Calculated properties

When the Al-Ag-Au compound Al$_6$AgAu [P4/mmm] is calculated with MACE-MPA-0 (machine-learned potential), the energy of mixing from Al3Ag and Al3Au in the Pm-3m structure is 2.878 meV/atom.